Compound; Space group; System; Method; Orbital part of the moment on the most strongly magnetic element [μ_B]; Total energy per atom referenced to zero strain [meV/atom]; Mean biaxial stress (tension positive) [GPa]
Ga1 Mn2 Ta1; P4/mmm, #123; +1.2% (001) biaxial strain; DFT (LDA); 0.051; 3.412; 3.751